{"formula": "(101)-oriented α-cristobalite SiO2 with a single-silanol surface concentration of 4.9 × 10¹⁴ cm⁻²", "case": "C atom (in C8H12HfNO2; bonded to H and 2 O) of the adsorbed product of the step O-Hf(C5H5)(NMe2)2* + HCOOH → O-Hf(C5H5)(NMe2)(O2CH)* + HNMe2 (earlier: HfCp(NMe2)3 binds at O-H and loses NMe2 as HNMe2), coverage 0.61 per nm²", "xc": "r2SCAN on r2SCAN+rVV10 geometries", "remark": "the product may have lower forms", "net Bader charge of the carbon atom in the ground state [e]": 1.64}
{"formula": "bare Ru(0001)", "case": "C atom (in C8H10ORu; bonded to 2 H, C and Ru) of reacted RuCpEt(CO)2 (split into C8H10ORu (on Ru) and CO (on Ru)), coverage 0.99 per nm²", "xc": "r2SCAN on r2SCAN+rVV10 geometries", "remark": "other products may be lower", "net Bader charge of the carbon atom in the ground state [e]": -0.14, "Bader atomic charge q(C) in the core-hole final state, hole charge counted [e]": -1.03, "change in adsorbate Bader electron population from the ground state to the core-hole state (overestimates electron transfer)": 0.73}
{"formula": "hydroxylated m-HfO2(-111) slab with 2.3 singly coordinated and 2.3 bridge-bonded OH groups per nm² of surface", "case": "C atom (bonded to H, 2 C and Hf; one of 5 alike) of intact adsorbed HfCp(NMe2)3, coverage 0.76 per nm²", "xc": "r2SCAN on r2SCAN+rVV10 geometries", "net Bader charge of the carbon atom in the ground state [e]": -0.18, "Bader atomic charge q(C) in the core-hole final state, hole charge counted [e]": -1.29, "change in adsorbate Bader electron population from the ground state to the core-hole state (overestimates electron transfer)": 0.09, "difference between the highest and lowest initial-state C 1s shifts of like atoms [eV]": 0.25}
{"formula": "α-Al2O3", "sg": "R-3c", "case": "C on Al's site next to interstitial O, charge -1, atom: C with 3 O at 1.17 to 1.41 Å, part of the defect", "xc": "DFT-r2SCAN", "net Bader charge on C in the ground state [e]": 2.14}
{"formula": "clean TiN(100)", "case": "C atom (bonded to 2 H and 2 C; one of 2 alike) of intact adsorbed BuNH2, coverage 0.86 per nm²", "xc": "r2SCAN on r2SCAN+rVV10 geometries", "remark": "the hole is probably overscreened in this small cell", "Bader atomic charge q(C) in the core-hole final state, hole charge counted [e]": -1.10, "change in adsorbate Bader electron population from the ground state to the core-hole state (overestimates electron transfer)": 0.61}
{"formula": "(110) surface of molybdenum with a 2×1 superstructure of oxygen in threefold hollows at half-monolayer coverage", "case": "C atom (bonded to H, O and C, and to 2 Mo of the surface) of intact adsorbed MeCHO, coverage 0.89 per nm²", "xc": "r2SCAN on r2SCAN+rVV10 geometries", "net Bader charge of the carbon atom in the ground state [e]": 0.18, "Bader atomic charge q(C) in the core-hole final state, hole charge counted [e]": -0.65, "change in adsorbate Bader electron population from the ground state to the core-hole state (overestimates electron transfer)": 0.74}